Simulation summary

[transition-state theory on r2SCAN+rVV10] amorphous SiO2 with 4.1 OH per nm², reaction [C5H8N2]H* + RuO4 → [C5H8N2]ORuO2(OH)* at a full inhibitor layer of 1,3-dimethylimidazol-2-ylidene (bound by IMe + H* → C5H9N2*; 0.7 per nm²), 1.45 nm² cell, gas at 10 Pa (remark: not checked against measurements; one patch of a glass that a learned potential made; the slab has a lower form; with estimated vibrations): Arrhenius activation energy Ea with the adsorbed state as initial state, T = 250 °C = 1.05 eV, log10(A / s⁻¹) for the reaction from the adsorbed state at 250 °C = 11.6, log10 of the forward rate constant from the adsorbed state (s⁻¹) at 250 °C = 1.5, decadic logarithm of the reverse reaction rate constant, k in s⁻¹, at 250 °C = -10.1, log10 of the reactive sticking coefficient at 250 °C = -8.4